First-principles data

Formula	Case	Theory	Remark	Result
H-terminated Si(001)-(2×1) except at the reaction site	reaction GeH2(g) → GeH2* (addition to dangling bonds; the Ge atom bridges the two sites) at the two atoms of one dimer (bare Si and bare Si), 2.36 nm² supercell	r2SCAN+rVV10	not checked against measurements; one of the step's bonds has already formed	adsorption energy of the reactant before it reacts (negative values mean binding) -2.11 eV
a-SiO2 surface with OH coverage of 4.1 nm⁻²	etch step (*O)2SiF2 + H2S(g) → (*O)SiF2(SH) + *OH (H2S breaking the Si-O back bond; once the site has reacted with 1 HF), Si site with initial bond lengths Si-F 1.57, 1.58 Å and Si-O 1.60, 1.61 Å, breaking the 1.61 Å bond, 1.45 nm² cell	HSE06-D3(BJ)//r2SCAN+rVV10 with a ωB97M-V cluster correction	not checked against measurements; one patch of a glass that a learned potential made; one site of one small amorphous model; the surface is metastable, as it has a lower form	ΔE_ads prior to reaction (< 0 when bound) -0.42 eV; ΔE_rxn from isolated reactants to product 0.32 eV